Calculations on the reaction O-H* + SiMe2Cl2 → O-SiMe2Cl* + HCl (first ligand exchange) on hydroxylated α-cristobalite SiO2(101) (single silanols, 4.9 OH/nm²) (periodic cell with a 1.63 nm² cross section) with transition-state theory on HSE06-D3(BJ)//r2SCAN+rVV10 with a ωB97M-V cluster correction (remark: r2SCAN+rVV10 missed its lab check on barriers) yield a log10 of the rate constant of crossing the barrier in s⁻¹ (from the adsorbed state, 300 °C) of 4.2 and a log10 of the rate constant of crossing the barrier in s⁻¹ (from the adsorbed state, 400 °C) of 5.4.

With transition-state theory on RPBE//r2SCAN+rVV10, we obtain for the reaction ZrCp(NMe2)3 → Zr(C5H5)(NMe2)2* + NMe2* (dissociative adsorption) on bare β-Si3N4(0001) (1.50 nm² cell) (remark: r2SCAN+rVV10 missed its lab check on barriers) a log10 of the rate constant of crossing the barrier in s⁻¹ (from the adsorbed state, 100 °C) of -2.4, a log10 of the rate constant of crossing the barrier in s⁻¹ (from the adsorbed state, 200 °C) of 0.8, a log10 of the rate constant of crossing the barrier in s⁻¹ (from the adsorbed state, 300 °C) of 2.8 and a log10 of the rate constant of crossing the barrier in s⁻¹ (from the adsorbed state, 400 °C) of 4.3.